Computed values

compound, symmetry, case, functional, remark, result
Ni3RhSi8, Pm-3m, (111) surface, RPBE, -, RPBE adsorption energy of H -0.02 eV
Pt5Sn2, "P4/mmm, no. 123", (1 1 2) slab, RPBE, -, RPBE adsorption energy of H -0.65 eV; RPBE adsorption energy of OH 0.41 eV; E_ads(H) − E_ads(OH) (RPBE) -1.07 eV
PrIn2Bi, "P4/mmm, no. 123", (1 1 1) slab, RPBE, -, RPBE adsorption energy of H 0.22 eV; RPBE adsorption energy of OH -0.65 eV; E_ads(H) − E_ads(OH) (RPBE) 0.88 eV
Pt4Si, "P4/nmm, no. 129", (1 1 3) slab, RPBE, -, RPBE adsorption energy of H -0.49 eV; RPBE adsorption energy of S -1.393 eV; DFT-RPBE ΔΔE_ads(H − S) 0.90 eV
ullmannite-type PdSbS, -, (1 0 0) slab, RPBE, -, RPBE adsorption energy of H 0.26 eV
D011 nickel trialuminide, -, (0 1 1) slab, RPBE, -, RPBE adsorption energy of H -0.30 eV; RPBE adsorption energy of OH -1.46 eV; E_ads(H) − E_ads(OH) (RPBE) 1.16 eV
DyPd2Ga, "Pnma, no. 62", (1 0 1) slab, RPBE, -, RPBE adsorption energy of H -0.41 eV
FeCo3, "Pm-3m, no. 221", (1 1 1) slab, RPBE, -, RPBE adsorption energy of H -0.52 eV; RPBE adsorption energy of N -0.44 eV; DFT-RPBE ΔΔE_ads(H − N) -0.078 eV
PrCuGe, "P-6m2, no. 187", (10-11) slab, RPBE, -, RPBE adsorption energy of H -0.74 eV; RPBE adsorption energy of S -2.19 eV; DFT-RPBE ΔΔE_ads(H − S) 1.45 eV
MnFe2B4, "Immm, no. 71", (1 1 2) slab, RPBE, -, RPBE adsorption energy of H -0.38 eV; RPBE adsorption energy of N -0.30 eV; DFT-RPBE ΔΔE_ads(H − N) -0.08 eV
delta′-dititanium nitride, "I4_1/amd, no. 141", "(1 1 2) slab, slab: large", RPBE, -, RPBE adsorption energy of H -1.054 eV
ScHf5N3, "C2/m, no. 12", -, RPBE, -, RPBE adsorption energy of H -1.20 eV
HfZrN2, "R-3m, no. 166", (10-14) slab, RPBE, -, RPBE adsorption energy of H -0.25 eV; RPBE adsorption energy of OH -1.451 eV; E_ads(H) − E_ads(OH) (RPBE) 1.20 eV
W2AlSi3, "P4mm, no. 99", (0 0 1) slab, RPBE, -, RPBE adsorption energy of H -0.56 eV; RPBE adsorption energy of Cl -1.94 eV; DFT-RPBE ΔΔE_ads(H − Cl) 1.38 eV
Ta2Nb3Mo2, "R-3m, no. 166", -, RPBE, -, RPBE adsorption energy of H -0.816 eV
PdAg2Au2, P-1, (01-1) surface, RPBE, -, RPBE adsorption energy of H -0.02 eV; RPBE adsorption energy of S -0.296 eV; DFT-RPBE ΔΔE_ads(H − S) 0.27 eV
CaPtSi3, I4mm, (100) surface, RPBE, -, RPBE adsorption energy of H -0.25 eV
BaPd5As3, "Cmcm, no. 63", (1 3 0) slab, RPBE, -, RPBE adsorption energy of H -0.48 eV; RPBE adsorption energy of O 0.50 eV; DFT-RPBE ΔΔE_ads(H − O) -0.98 eV
Ti3SiO, "Cmcm, no. 63", (1 3 0) slab, RPBE, -, RPBE adsorption energy of H -1.10 eV
BaPd2In5, "Immm, no. 71", (1 0 3) slab, RPBE, -, RPBE adsorption energy of H 0.19 eV
TiSnSb, "Fddd, no. 70", (0 1 1) slab, RPBE, -, RPBE adsorption energy of H 0.08 eV
VFe2B4, "Immm, no. 71", (1 1 2) slab, RPBE, -, RPBE adsorption energy of H -0.34 eV; RPBE adsorption energy of OH -0.46 eV; E_ads(H) − E_ads(OH) (RPBE) 0.12 eV
Cu2MgSnTe4, "I-42m, no. 121", (0 0 1) slab, RPBE, relaxed again to a volume 9% larger than its try's, RPBE adsorption energy of H 1.03 eV
Ti2P, "P-62m, no. 189", (11-21) slab, RPBE, -, RPBE adsorption energy of H -1.18 eV; RPBE adsorption energy of OH -2.16 eV; E_ads(H) − E_ads(OH) (RPBE) 0.99 eV